Calculated properties

When CeO$_{6}$Sr$_{2}$Ta (P2$_{1}$/c) is calculated with r²SCAN+U, the O 2p orbital occupancy per atom is 5.0 and the occupied O 2p band centre relative to the VBM is -4.59 eV.

When AgCl$_{6}$RbSe (P312) is calculated with r²SCAN+rVV10, the Rb 4p orbital occupancy per atom is 6.0, the occupied Rb 4p band centre relative to the VBM is -9.58 eV, the Ag 4d orbital occupancy per atom is 9.9, the occupied Ag 4d band centre relative to the VBM is -1.50 eV, the Se 4p orbital occupancy per atom is 2.9 and the Cl 3p orbital occupancy per atom is 5.4.

When CsKEu2Sb2 (P4mm) is calculated with r²SCAN+rVV10, the Cs 5p orbital occupancy per atom is 5.9, the occupied Cs 5p band centre relative to the VBM is -10.15 eV, the K 3p orbital occupancy per atom is 6.0, the occupied K 3p band centre relative to the VBM is -15.85 eV, the Eu 5d orbital occupancy per atom is 1.4 and the Eu 4f orbital occupancy per atom is 6.9.

We ran r²SCAN on AgGe$_{4}$Pt$_{2}$ (C2/m) and found that its Ge 4p orbital occupancy per atom is 2.6 and its barycentre of the filled part of the Ge 4p band referenced to the Fermi energy is -3.87 eV.

We ran r²SCAN on Bi$_{2}$Ge$_{2}$PdPt$_{7}$ (I4/mmm) and found that its Ge 4p orbital occupancy per atom is 2.5, its barycentre of the filled part of the Ge 4p band referenced to the Fermi energy is -3.85 eV, its Bi 6s orbital occupancy per atom is 1.8, its barycentre of the filled part of the Bi 6s band referenced to the Fermi energy is -11.10 eV, its Bi 6p orbital occupancy per atom is 3.0 and its barycentre of the filled part of the Bi 6p band referenced to the Fermi energy is -3.59 eV.

When Br$_{3}$IPdRb$_{2}$ (Amm2) is calculated with r²SCAN+rVV10, the Br 4p orbital occupancy per atom is 5.5 and the occupied Br 4p band centre relative to the VBM is -2.09 eV.

When Rh2SnBi (P21/c) is calculated with r²SCAN, the Bi 6s orbital occupancy per atom is 1.7, the barycentre of the filled part of the Bi 6s band referenced to the Fermi energy is -11.51 eV, the Bi 6p orbital occupancy per atom is 3.0 and the barycentre of the filled part of the Bi 6p band referenced to the Fermi energy is -3.73 eV.

When TiNi6Zn5 (P2/m) is calculated with r²SCAN, the Ti 3d orbital occupancy per atom is 3.1, the barycentre of the filled part of the Ti 3d band referenced to the Fermi energy is -2.56 eV, the Ni 3d orbital occupancy per atom is 9.0, the barycentre of the filled part of the Ni 3d band referenced to the Fermi energy is -2.03 eV, the Zn 3d orbital occupancy per atom is 10 and the barycentre of the filled part of the Zn 3d band referenced to the Fermi energy is -7.49 eV.

When AgPd$_{9}$Sc$_{2}$ (P4/mmm) is calculated with r²SCAN, the Sc 3d orbital occupancy per atom is 1.7, the barycentre of the filled part of the Sc 3d band referenced to the Fermi energy is -2.68 eV, the Pd 4d orbital occupancy per atom is 9.4, the barycentre of the filled part of the Pd 4d band referenced to the Fermi energy is -2.59 eV, the Ag 4d orbital occupancy per atom is 9.8 and the barycentre of the filled part of the Ag 4d band referenced to the Fermi energy is -4.34 eV.

We ran r²SCAN on Co$_{2}$CuLa$_{2}$ (Immm) and found that its La 5d orbital occupancy per atom is 2.5, its barycentre of the filled part of the La 5d band referenced to the Fermi energy is -2.11 eV, its La 4f orbital occupancy per atom is 0.2, its barycentre of the filled part of the La 4f band referenced to the Fermi energy is -1.56 eV, its Co 3d orbital occupancy per atom is 7.8 and its barycentre of the filled part of the Co 3d band referenced to the Fermi energy is -1.98 eV.

We ran r²SCAN on Ag$_{6}$Ga$_{2}$In (P$\bar{1}$) and found that its Ga 4s orbital occupancy per atom is 1.4, its barycentre of the filled part of the Ga 4s band referenced to the Fermi energy is -6.47 eV, its Ga 4p orbital occupancy per atom is 2.5 and its barycentre of the filled part of the Ga 4p band referenced to the Fermi energy is -3.44 eV.

When CsCdInBr4 (P21/m) is calculated with r²SCAN+rVV10, the Cs 5p orbital occupancy per atom is 6.0, the occupied Cs 5p band centre relative to the VBM is -7.63 eV, the Cd 4d orbital occupancy per atom is 10, the occupied Cd 4d band centre relative to the VBM is -8.11 eV, the In 5s orbital occupancy per atom is 1.9 and the occupied In 5s band centre relative to the VBM is -2.38 eV.

When CaCl$_{6}$GaNp (P$\bar{3}$1c) is calculated with r²SCAN+U, the Cl 3p orbital occupancy per atom is 5.5 and the occupied Cl 3p band centre relative to the VBM is -3.09 eV.

When Co$_{12}$Li$_{2}$P$_{7}$ (P$\bar{6}$) is calculated with r²SCAN, the Co 3d orbital occupancy per atom is 8.0, the barycentre of the filled part of the Co 3d band referenced to the Fermi energy is -2.20 eV, the P 3p orbital occupancy per atom is 3.8 and the barycentre of the filled part of the P 3p band referenced to the Fermi energy is -5.41 eV.

When Ga$_{3}$Hf$_{3}$Ti$_{2}$ (P6$_{3}$/mcm) is calculated with r²SCAN, the Hf 5d orbital occupancy per atom is 3.0, the barycentre of the filled part of the Hf 5d band referenced to the Fermi energy is -1.57 eV, the Ti 3d orbital occupancy per atom is 2.8, the barycentre of the filled part of the Ti 3d band referenced to the Fermi energy is -1.22 eV, the Ga 4s orbital occupancy per atom is 1.1 and the barycentre of the filled part of the Ga 4s band referenced to the Fermi energy is -6.49 eV.

We ran r²SCAN on Mn2TiAl (P4/mmm) and found that its Mn 3d orbital occupancy per atom is 5.7, its barycentre of the filled part of the Mn 3d band referenced to the Fermi energy is -2.67 eV, its Ti 3d orbital occupancy per atom is 3.0, its barycentre of the filled part of the Ti 3d band referenced to the Fermi energy is -1.60 eV, its Al 3p orbital occupancy per atom is 2.6 and its barycentre of the filled part of the Al 3p band referenced to the Fermi energy is -3.39 eV.

We ran r²SCAN on CrMn5Co6 (Immm) and found that its Cr 3d orbital occupancy per atom is 5.1, its barycentre of the filled part of the Cr 3d band referenced to the Fermi energy is -3.08 eV, its Mn 3d orbital occupancy per atom is 5.8, its barycentre of the filled part of the Mn 3d band referenced to the Fermi energy is -2.18 eV, its Co 3d orbital occupancy per atom is 7.8 and its barycentre of the filled part of the Co 3d band referenced to the Fermi energy is -2.14 eV.

We ran r²SCAN on AlGa$_{6}$Y (P4/mmm) and found that its Al 3p orbital occupancy per atom is 1.7 and its barycentre of the filled part of the Al 3p band referenced to the Fermi energy is -5.30 eV.

When PtSr$_{2}$ (Pnnm) is calculated with r²SCAN, the Pt 5d orbital occupancy per atom is 9.6 and the barycentre of the filled part of the Pt 5d band referenced to the Fermi energy is -2.73 eV.

When Co3PdPt4 (Cmmm) is calculated with r²SCAN, the Co 3d orbital occupancy per atom is 7.6, the barycentre of the filled part of the Co 3d band referenced to the Fermi energy is -2.69 eV, the Pd 4d orbital occupancy per atom is 9.3, the barycentre of the filled part of the Pd 4d band referenced to the Fermi energy is -3.21 eV, the Pt 5d orbital occupancy per atom is 9.0 and the barycentre of the filled part of the Pt 5d band referenced to the Fermi energy is -3.54 eV.

We ran r²SCAN on Ge$_{2}$Mn$_{2}$Np (I4/mmm) and found that its Np 6d orbital occupancy per atom is 2.5, its barycentre of the filled part of the Np 6d band referenced to the Fermi energy is -2.85 eV, its Np 5f orbital occupancy per atom is 4.1, its barycentre of the filled part of the Np 5f band referenced to the Fermi energy is -1.00 eV, its Mn 3d orbital occupancy per atom is 5.6 and its barycentre of the filled part of the Mn 3d band referenced to the Fermi energy is -3.03 eV.

We ran r²SCAN on ordered AuIn$_{0.5}$Al$_{0.5}$ (R$\bar{3}$m) and found that its Au 5d orbital occupancy per atom is 9.6, its barycentre of the filled part of the Au 5d band referenced to the Fermi energy is -4.97 eV, its In 5s orbital occupancy per atom is 1.3, its barycentre of the filled part of the In 5s band referenced to the Fermi energy is -5.23 eV, its In 5p orbital occupancy per atom is 2.1 and its barycentre of the filled part of the In 5p band referenced to the Fermi energy is -3.78 eV.

When Pr$_{2}$(HPO$_{3}$)$_{3}$·H$_{2}$O (P2$_{1}$/c) is calculated with r²SCAN, the O 2p orbital occupancy per atom is 5.0 and the occupied O 2p band centre relative to the VBM is -2.30 eV.

We ran r²SCAN on IrY$_{4}$Zn$_{3}$ (P4/mmm) and found that its Y 4d orbital occupancy per atom is 2.4, its barycentre of the filled part of the Y 4d band referenced to the Fermi energy is -2.02 eV, its Ir 5d orbital occupancy per atom is 8.1, its barycentre of the filled part of the Ir 5d band referenced to the Fermi energy is -2.48 eV, its Zn 3d orbital occupancy per atom is 9.9 and its barycentre of the filled part of the Zn 3d band referenced to the Fermi energy is -7.25 eV.